First-principles data

Ge4SeS3 (P-1), Ni_Ge, an ordered alloy, on the 2i site with 3 S neighbours at a mean 2.44 Å
functional: HSE06 hybrid DFT
nearest-neighbour Ni–S distance, charge state 0: 2.25 Å
off-center distance of the Ni dopant, charge state 0: 0.46 Å
nearest-neighbour Ni–S distance, charge state -1: 2.24 Å
off-center distance of the Ni dopant, charge state -1: 0.85 Å